Q: What does r2SCAN linear response, Monte Carlo give for Fe1 Li1 Se2 (I4̄2d) (transition: Néel)?
A: The Néel temperature by linear response is 850 K.

In the lab, TbFeO3 (Pnma) shows a Néel temperature of 647 K (orthoferrite).
Q: What does r2SCAN linear response, Monte Carlo give for TbFeO3 (Pnma)?
A: The Néel temperature by linear response is 615 K.

Task: estimate the r2SCAN linear response, Monte Carlo result for Ca1 Fe1 Si1 (P4/nmm) (transition: Néel).
Answer: Néel temperature by linear response 297 K

Q: What does r2SCAN linear response, Monte Carlo give for Li2 O3 Re1 (C2/m)?
A: The Néel temperature by linear response is 488 K.

Task: estimate the PBE linear response, Monte Carlo result for B2 Lu1 Mn2 (I4/mmm) (transition: Néel).
Answer: Néel temperature by linear response 827 K

Experimentally, LaVO3 (Pnma) has a Néel temperature of 137 K (perovskite).
Task: estimate the r2SCAN linear response, Monte Carlo result for lanthanum vanadium trioxide (Pnma).
Answer: Néel temperature by linear response 176 K

Q: What does r2SCAN linear response, Monte Carlo give for W3Mo2Cl15 (R-3)?
A: The Néel temperature by linear response is 212 K.

Task: estimate the r2SCAN linear response, Monte Carlo result for F3 K1 Pd1 (Pnma) (transition: Néel).
Answer: Néel temperature by linear response 709 K